With vdW-DF2, we obtain for Pb3Cd3S2Te4 (P4mm) a calculated E_g of 0.0 eV.
Calculations on AlInP2 (P3m1) with HSE06 yield a calculated E_g of 2.2 eV. In experiments on Al0.5In0.5P (alloy, F-43m), the smallest direct gap is 2.61 eV (film, 6e+17 carriers per cm³, p-type cladding layer in laser structure, photoreflectance).
With PBEsol, we obtain for La2Mo2C3 (C2/m) (+1.5% biaxial strain in the (100) plane) a calculated E_g of 0.0 eV.
Calculations on PbMn2Cl6 (P-31m) (+2% uniaxial strain along [0001], other dimensions held) with HSE06 yield a calculated E_g of 4.1 eV.